Computed values

Calculations on interstitial copper (Cu_i) in monoclinic hafnia (space group P2_1/c) (charge 0, spin 1/2, about C1 symmetry, nucleus: Cu with 4 O at 1.95 to 2.37 Å and 4 Hf at 2.57 to 2.74 Å, part of the defect and with the most spin) with HSE06 (remark: transition-metal guests' couplings missed their lab check; this charge is never the stable one) yield a smallest-magnitude principal value of the ⁶³Cu hyperfine tensor of 1928 MHz, a principal copper-63 hyperfine component of intermediate magnitude of 1977 MHz, a principal copper-63 hyperfine component of greatest magnitude of 2078 MHz and a core-polarization contribution to the isotropic hyperfine coupling constant of ⁶³Cu of 7.37 MHz.